DFT results

We ran rev-vdW-DF2 on trigonal ordered PtS0.5Se1.5 (P3m1) and found that its formation energy from the elements is -0.4 eV atom⁻¹.

When WMo3 (P2/m) (+0.75% biaxial strain in the (001) plane) is calculated with EAM (force field), the energy relative to the unstrained structure is 2.648 meV per atom and the direction-averaged in-plane stress σip (positive for tension) is 3.571 GPa.

When wurtzite ZnO is calculated with SevenNet-0 (machine-learned potential), the lowest q = 0 optical phonon frequency ν_opt (minus sign if imaginary) is 92.94 cm-1.

When rhombohedral BaSc2HfO6 (R32) is calculated with DFT (PBEsol), the mh* (harmonic average over directions) is 0.900 m_e.